When the (211) surface of HoWB4 (Pbam) (ending in HoWB4 over HoWB4) is calculated with r²SCAN, the E_vac − EF is 4.1 eV.